When CaPd2Si2 (space group I4/mmm) is calculated with PBEsol, the softest optical mode frequency at q = 0 (negative if unstable) is 118.5 cm^-1. When La2ScIn9 (space group P-3m1) (under biaxial strain of +2% in the (0001) plane) is calculated with PBEsol, the atomic volume is 25 Å3/atom. We ran rev-vdW-DF2 on Pt2PAsSe6 (space group Cm) (on the lattice of Ni2PAsSe6) and found that its average nearest-neighbor distance ⟨dNN⟩ is 2.409 Å and its average Pt-site bond length (6 nearest neighbors) is 2.541 Å. We ran PBE+U on PtFeF4 (space group I4/mcm) and found that its magnetization M is 0.0 μB/atom. We ran GLLB-SC on a free-standing 2D crystal of InGaSSe and found that its electron effective mass is 0.24 m_e. We ran GW (G0W0@PBE) on ScAlN2 (space group P3m1) (+1.2% [11-20] uniaxial strain) and found that its computed lowest direct bandgap is 4.362 eV. We ran LDA on SnPbSSe (space group Pm) and found that its B0 is 41 GPa. We ran EAM (force field) on TiWAl (space group P-6m2) and found that its softest optical mode frequency at q = 0 (negative if unstable) is -104.7 cm^-1. We ran CHGNet 0.3.0 (machine-learned potential) on gallium sesquisulfide (space group R-3c) and found that its softest optical mode frequency at q = 0 (negative if unstable) is -87.74 cm^-1. We ran MACE-MPA-0 (machine-learned potential) on SnGeSeTe (space group R3m) (under biaxial strain of +3% in the (0001) plane) and found that its strain energy Es is 7.295 meV/atom and its mean biaxial stress (tension positive) is 1.413 GPa. When PdNiGe2 (space group Pmn21) (-1% [001] uniaxial strain) is calculated with PBE, the atomic volume is 15 Å3/atom. When WNb2CN2 (space group Immm) is calculated with PBE, the DOS within ~0.2 eV of EF is 0.498 states/eV per atom.